Simulation summary

Q: What does r²SCAN+SOC give for AuCu5In2 in I4/mmm?
A: The mean atomic volume is 14.6 Å3/atom.

Task: estimate the hybrid DFT (HSE06) result for the lead tin telluride Pb4SnTe5 in #71.
Answer: mean atomic volume 34.1 Å3/atom